r²SCAN ΔSCF on r²SCAN+rVV10 geometries gives a surface Ta atom (bonded to 4 N, and to Cl of the adsorbate; 0.1 Å above the adsorbate-free surface's top heavy atom) beside reacted SiCl2 (split into ClSi (on N and Ta) and Cl (on Ta)) on bare cubic TaN(100), distorted (coverage 0.65 per nm²) (remark: its lab check passed, but had no case like this; the thin slab distorts; the surface is metastable, as it has a lower form; includes a rearrangement of the slab; the slab is probably too thin, so it may be 0.4 eV off; its calibration, in a metal, may not carry over; other products may be lower) a core-level Ta 4f7/2 binding energy (from the Fermi level, calibrated to one measured line) of 24.12 eV.

harmonic transition-state theory on RPBE//rev-vdW-DF2 predicts that the reaction Rh(acac)(cod)* → Rh(acac)* + cod* on Rh(111) precovered with 5.1 O per nm² (1.57 nm² cell, acac: acetylacetonate, cod: 1,5-cyclooctadiene) (remark: the barrier may be far too high, as the path may not begin at the reactant's lowest pose; only an estimate, as no saddle converged; may be too fast, as any rise to the separated fragments isn't counted; the reactant is unbound in this method, so this means little) has a log10 of the forward rate constant in s⁻¹ (200 °C) of -8.1, a log10 of the forward rate constant in s⁻¹ (300 °C) of -4.2 and a log10 of the forward rate constant in s⁻¹ (400 °C) of -1.5.